Simulation summary

Calculations on the gas-phase reaction Zn(N(CH3)2)(C2H5) → Zn(C2H5) + N(CH3)2 with a collision-limit estimate on ωB97M(2)//PBE0-D3(BJ) with Lindemann falloff (remark: not checked against measurements) yield a log10 of an upper bound on the rate constant in s⁻¹ (300 °C, in 100 Pa of N2) of -8.2.
With PBEsol + non-self-consistent spin-orbit coupling on rescaled r2SCAN geometries, we obtain for tetragonal AsNb (space group #109) (remark: not checked against measurements) a bulk ballistic conductance per area at 300 K (along [010]) of 0.0464 ×10¹⁵ S/m².
Calculations on gaseous SbS⁻ (triplet, anion of: antimony monosulfide) with r2SCAN-D4//ωB97X-D3(BJ) (remark: the singlet is spin-contaminated, so the true gap is probably about twice this) yield an electronic energy of the singlet relative to the triplet of 0.20 eV.
With rev-vdW-DF2//r2SCAN+rVV10, we obtain for the reaction 1/2 Cl2(g) → Cl(surface) on Ag(100) + 6.0 Cl/nm² (adsorbed on the bare surface) (cell area 1.33 nm²) (remark: r2SCAN+rVV10 missed its lab check) a mean reaction energy (from zero up to this coverage) of -1.77 eV and a mean reaction energy (from 3.0 per nm² up to this coverage) of -1.73 eV.
Calculations on wurtzite AlN alloyed with Mg and Ta at 25% and 12.5% of the cation sites, respectively ((0001)-oriented film at -2% biaxial strain, single Al30Mg12Ta6N48 special quasirandom structure) with DFT-LDA (remark: the same calculation in r2SCAN+rVV10 missed its lab check) yield an electromechanical coupling kt² of 9.6 %.
Calculations on interstitial hydrogen in amorphous indium zinc oxide (In:Zn = 1:3) with HISS (remark: a learned potential made the glass; not checked against measurements; some of its traps are shallow in r2SCAN, and may ionise in a larger cell) yield a standard deviation over samples of the transition level (+1/-1, between each charge's most stable site) of 0.22 eV.
Calculations on technetium substituting for gallium in gallium phosphide (GaP) (overall spin moment 0 μB when the defect charge is 0, 1 μB when it is -1) with HSE06 hybrid DFT (remark: such barriers missed their lab check, and real ones can be far lower) yield a Marcus capture barrier (electron capture at charge 0) of 0.18 eV.
With PBE0-D3(BJ)//ωB97X-D3(BJ), we obtain for the gas-phase dissociative ionization e⁻ + BF3(NHMe2) → BF3 + HNMe2⁺ + 2 e⁻ (remark: not checked against measurements) a thermochemical threshold energy at 0 K of 9.22 eV.
Calculations on the reaction [C5H14NSi]* + AlMe3 → Me* + [C5H14NSi]AlMe2* (AlMe3 = trimethylaluminium) at a full inhibitor layer of (dimethylamino)trimethylsilane (bound by SiMe3(NMe2) → SiC5H14N* + ½ H2; 1.9 per nm²) on bare Ru(0001) (1.57 nm² cell, gas at 10 Pa) with transition-state theory on r2SCAN+rVV10 (remark: not checked against measurements; an unconfirmed saddle; other bonds change too; with estimated vibrations) yield a log10 of the net rate per site in s⁻¹, ignoring competing reactions (150 °C) of -9.0, a log10 of the net rate per site in s⁻¹, ignoring competing reactions (250 °C) of -7.5 and a log10 of the net rate per site in s⁻¹, ignoring competing reactions (350 °C) of -6.7.
Calculations on the reaction O-[C3H9Si]* + HfCl4 → O-HfCl3* + [C3H9Si]Cl at a full inhibitor layer of (dimethylamino)trimethylsilane (bound by SiMe3(NMe2) + H* → SiC3H9* + C2H7N; 3.4 per nm²), less one molecule per cell, on amorphous InGaZnO4 surface bearing 6.9 OH groups per nm² (supercell area 1.16 nm², p_gas = 10 Pa) with transition-state theory on optB88-vdW//r2SCAN+rVV10 (remark: not checked against measurements; one patch of a glass that a learned potential made; the slab has a lower form; with estimated vibrations) yield a log10 of the rate constant of the reaction from the adsorbed state in s⁻¹ (250 °C) of 0.5.
Calculations on a Cl atom (bonded to Si, and to Ir of the surface) of intact adsorbed SiMe3Cl on Ir(111), with a quarter layer of O in fcc hollows (2×2) (coverage 0.98 per nm²) with r2SCAN+rVV10 (remark: at best metastable, as a reacted form is lower) yield a bond length Cl-Si of 2.15 Å, a bond length Cl-Ir (to the surface) of 2.53 Å and a height above the adsorbate-free surface's top heavy atom of 1.3 Å.
Calculations on the reaction Ru(chd)* → Ru* + chd* on Ru/Si-terminated CsCl-type RuSi(110) (chd: 1,3-cyclohexadiene) with harmonic transition-state theory on RPBE//rev-vdW-DF2 (remark: only an estimate, as no saddle converged) yield a log10 of the forward rate constant in s⁻¹ (200 °C) of -12.0, a log10 of the forward rate constant in s⁻¹ (300 °C) of -7.7, a log10 of the forward rate constant in s⁻¹ (400 °C) of -4.7 and a log10 of the backward rate constant in s⁻¹ (300 °C, per site at unit coverages) of 5.8.
Calculations on the reaction Cl* + H* → HCl(g) (recombinative desorption) at the two atoms of one dimer (Ge-Cl and Ge-H) on otherwise adsorbate-free Si0.75Ge0.25(001) 2×1 surface, epitaxially strained to Si (−1.0%) (surface supercell of 2.36 nm²) with r2SCAN+rVV10 (remark: not checked against measurements; one random arrangement of the alloy) yield a reaction energy (to the separated products) of 1.94 eV, a reaction energy (to the adsorbed products, before desorption) of 1.61 eV and a desorption energy of the gaseous product of 0.33 eV.
With RPBE on rescaled r2SCAN geometries, we obtain for a freestanding 2.2 nm (111) film of cubic Rh (space group #225) (10 monolayers) (remark: functionals differ widely on its moments) a largest atomic magnetic moment of 0.00 μB.
Calculations on the point defect Mo(i) in monoclinic HfO2 (charge -3, spin 1/2, about C1 symmetry, nucleus: Hf with 7 O at 2.04 to 2.25 Å, 4.4 Å from the atom with the most spin) with r2SCAN on HSE06 geometries (remark: hardly checked against measurements for such a metal; this charge is never the stable one; the orbital term is left out, and may be large; the isotropic part lacks core polarization) yield an isotropic ¹⁷⁷Hf hyperfine coupling a of 12.7 MHz and an axial ¹⁷⁷Hf hyperfine coupling b (A∥ = a + 2b) of 0.70 MHz.
Calculations on an α-PbO2-type TiO2 supercell (8 formula units) containing 1 Ba_Ti and 2 F_O substitutional defects (fully optimized lattice, most stable atomic arrangement found) with HSE06 on r2SCAN+rVV10 geometries (remark: the same calculation in r2SCAN+rVV10 missed its lab check; the rutile cell is partly reconstructed; the α-PbO2-type cell is partly reconstructed; these methods wrongly put other TiO2 phases below rutile; the α-PbO2-type cell's phonons weren't tested) yield an energy relative to the rutile phase of -36.8 meV per formula unit.
With optB88-vdW//r2SCAN+rVV10, we obtain for the reaction Mo(PhEt)2 → C16H19Mo* + H* (by C-H scission, on the surface's metal atoms; Mo(PhEt)2 = bis(ethylbenzene)molybdenum) at a full inhibitor layer of pyridine (bound by pyridine → C5H4N* + ½ H2; 4.5 per nm²), less one molecule per cell, on bare (100) face of TiN (supercell area of 1.78 nm²) (remark: not checked against measurements; a structure isn't fully relaxed; an unconfirmed saddle) a transition-state energy (relative to the separated reactants) of 1.29 eV and a shift of the transition-state energy by the inhibitor (inhibited less uninhibited surface, each at its best site) of 1.40 eV.
With harmonic transition-state theory on r2SCAN+rVV10//rev-vdW-DF2, we obtain for the surface reaction AlH2Br* → AlHBr* + H* on the Al-terminated γ-TiAl(110) surface (remark: the same calculation in rev-vdW-DF2 missed its lab check on barriers; a bond is so stretched that an adsorbate may be little more than its pieces; the slab's lower magnetic state isn't used) a log10 of the forward rate constant in s⁻¹ (200 °C) of 11.6, a log10 of the forward rate constant in s⁻¹ (300 °C) of 11.8 and a log10 of the forward rate constant in s⁻¹ (400 °C) of 12.0.
Calculations on the point defect C(Ge) in tetragonal GeO2 with r2SCAN with HSE06 band edges (remark: a charge may not be stable; an unsure finite-size correction; the host's gap may be too narrow; the carriers probably lie mostly on the host's atoms) yield a transition level above valence band (+4/+3) of 0.13 eV and a transition level below conduction band (+4/+3) of 3.62 eV.
With detailed balance with unit sticking on rev-vdW-DF2, we obtain for tmeda adsorbed on Al/Ni-terminated NiAl(110) (tmeda: tetramethylethylenediamine) (remark: this method missed its lab check on binding energies) a log10 of the desorption rate constant in s⁻¹ (200 °C) of 4.5, a log10 of the desorption rate constant in s⁻¹ (300 °C) of 7.0 and a log10 of the desorption rate constant in s⁻¹ (400 °C) of 8.7.
With HSE06 hybrid DFT, we obtain for Sn on Zn's site next to a vacancy of Zn in wurtzite ZnO (space group P63mc) (charge +2, spin 1, about Cs symmetry, nucleus: O with 4 Zn at 1.95 to 1.99 Å, 3.02 Å from the atom with the most spin, mean of 2 alike) a net p spin on the atom (in its PAW sphere) of 0.029 electrons.
Calculations on the aqueous oxidation of the Si-Ge bond of SiH2(GeH3)-GeH3 (a cluster model of SiGe) by HO2⁻ (3 further explicit waters, etchant at 1 mol/L, multistep oxidation) with DLPNO-CCSD(T)/CBS//B3LYP-D4 plus ωB97M-V/SMD solvation (remark: this method missed its lab check; ωB97M-V's barriers for Ge and SiGe are far above those from measured etch rates) yield a Gibbs energy barrier at 25 °C (largest rise from the reactants or any minimum reached first) of 44.7 kJ/mol and a log10 of the Eyring rate per bond in s⁻¹ (25 °C, 1 mol/L of etchant) of 5.0.
Calculations on interstitial hydrogen in amorphous indium gallium zinc oxide (In:Ga:Zn = 2:3:1) (charge -1 (hydroxyl), O–Ga bond lengths 1.84 and 2.01 Å, H to next O 1.95 Å) with r2SCAN meta-GGA (remark: a learned potential made the glass; this method's wavenumbers just missed their lab check) yield a harmonic O-H stretch wavenumber of 3541 cm-1, a O-H bond length of 0.974 Å and a Bader charge of H of 0.62 e.
With r2SCAN meta-GGA, we obtain for the coherent (111) twin boundary with cations at the boundary plane in cubic HfN (space group #225) (remark: rough) an expansion normal to the fault of 0.09 Å.